Computed values

Calculations on a surface Hf atom (bonded to 6 O, and to O of the adsorbate; 1.6 Å below the adsorbate-free surface's top heavy atom) beside reacted W(CO)6 (turned into C6H2NO6W (with NH2 from the slab, on Hf)) on aminated (001)-oriented monoclinic HfO2 with surface densities of 3.8 nm⁻² for bridging NH2 and 3.8 nm⁻² for bridging OH (θ = 0.95 nm⁻²) with r2SCAN ΔSCF on r2SCAN+rVV10 geometries (remark: its lab check passed, but had no case like this; the surface is metastable, as it has a lower form; its calibration, in a metal, may not carry over; other products may be lower; less sure for a transition metal in a compound) yield a Hf 4f7/2 BE (vs. E_vac of the adsorbate-free surface, one-point calibration to experiment) of 20.83 eV. Calculations on a Hf atom (bonded to 4 N, and to O of the surface) of intact adsorbed Hf(NEtMe)4 on am-SiO2 with a surface F concentration of 4.1 at./nm² (θ = 0.69 nm⁻²) with PBEsol ΔSCF on r2SCAN+rVV10 geometries (remark: its lab check passed, but had no case like this; one small patch, and a learned potential made the glass; the surface is metastable, as it has a lower form; its calibration, in a metal, may not carry over; less sure for a transition metal in a compound) yield a Hf 4f7/2 BE (vs. E_vac of the adsorbate-free surface, one-point calibration to experiment) of 20.90 eV. With r2SCAN ΔSCF on r2SCAN+rVV10 geometries, we obtain for a Hf atom (bonded to 4 F, and to 2 O of the surface) of intact adsorbed HfF4 on OH-terminated m-ZrO2(-111) (4.5 bridging OH nm⁻²) (θ = 0.75 nm⁻²) (remark: its lab check passed, but had no case like this; its calibration, in a metal, may not carry over; a bond of the surface opens; less sure for a transition metal in a compound) a Hf 4f7/2 BE (vs. E_vac of the adsorbate-free surface, one-point calibration to experiment) of 22.10 eV. Calculations on a Hf atom (bonded to 4 Cl, and to 2 N of the surface) of intact adsorbed HfCl4 on clean β-Si3N4(10-10) surface (θ = 0.76 nm⁻²) with r2SCAN ΔSCF on r2SCAN+rVV10 geometries (remark: its lab check passed, but had no case like this; partly dissociated, with a bond stretched by over 18%; its calibration, in a metal, may not carry over; at best metastable, as a reacted form is lower; less sure, as electrons probably drifted into a level that the hole pulls down; less sure for a transition metal in a compound) yield a Hf 4f7/2 BE (vs. E_vac of the adsorbate-free surface, one-point calibration to experiment) of 24.10 eV.